* Ruddlesden-Popper Fe$_{2}$Sr$_{3}$O$_{6}$: r²SCAN+rVV10 (remark: not the ground state) density of states within about 0.4 eV of the Fermi level 0.167 states/eV per atom, spin polarisation near the Fermi level -50.65 %, largest spin moment on one atom 3.718 μB
* NbMoPt14 [P4/mmm]: EV93 density of states within about 0.4 eV of the Fermi level 0.924 states/eV per atom